First-principles data

## TiHfSe$_{3}$Te (P2$_{1}$/m), $\mathrm{Bi_{Ti}}$ defect, 1 of 4 replaced
r2SCAN+D3(BJ) results
cell parameter a: 6.589 angstrom
cell length b: 3.793 angstrom
unit-cell parameter c: 12.38 angstrom
average nearest-neighbor distance at the 6-coordinate dopant site: 2.813 angstrom
ΔV$_{atom}$/V$_{atom}$: 3.428 %